Computed values

- uncovered (110) face of molybdenum, C atom (bonded to H, 2 C and Ni, and to Mo of the surface; one of 2 alike) of intact adsorbed NiCp2, surface coverage 0.89 nm⁻²: RPBE ΔSCF on r²SCAN+rVV10 geometries (remark: its lab check passed, but had no case like this; partly dissociated, with a bond stretched by over 18%; at best metastable, as a reacted form is lower) BE(C 1s) relative to the Fermi edge with single-line experimental calibration 284.17 eV